DFT results

1. free-standing (110) slab of tetragonal (P42/nmc) HfO₂ with 6 cation layers, top and bottom surfaces each with 2 H₂O added per 26 Å², Miller indices of the 3.6 × 3.6 × 5.2 Å cell: one-shot HSE06 on r²SCAN+rVV10 orbitals and geometries (remark: not checked against measurements; it may have no barrier to the lower form; sensitive to the arrangement of H; only metastable; the k-mesh can miss a band edge) ionisation energy I (mean of top and bottom faces) 6.65 eV, average electron affinity (EA) of the top and bottom surfaces 0.62 eV, computed energy band gap (counting any surface states) 6.03 eV
2. slab model of the orthorhombic Pbcn ZrO₂ (010) surface (free-standing, 4 cation layers), 5.0 x 5.6 x 5.2 Å reference cell for hkl, uncovered surfaces: r²SCAN+rVV10 (remark: the same calculation in HSE06 missed its lab check; the Pbcn crystal isn't quite a minimum; it may have no barrier to the lower form; only metastable; the k-mesh can miss a band edge) ionization energy (IE) from the bulk VBM to the mean vacuum level of the two faces 5.19 eV
3. Pca2_1 Hf₀.₅Zr₀.₅O₂ (001) slab in vacuum (6 cation layers), polar axis c, Hf and Zr in alternate planes, 1×2 cell, with 2 × (OH⁻ added on the positive face and H⁺ added on the negative face), doped with 2 N for O and 1 O vacancy per 53 Å² cell, dopants in the middle layers: r²SCAN+rVV10 (remark: not checked against measurements; includes the doped film's leaving its phase; sensitive to the arrangement of H; the k-mesh can miss a band edge) ionisation energy of the positively polarised face 5.73 eV, ionisation potential at the negatively polarised face 6.60 eV, depth of the conduction band minimum below the vacuum level of the positive polar face 2.66 eV, E_vac − E_CBM at the negative polar face 3.52 eV, computed energy band gap (counting any surface states) 3.08 eV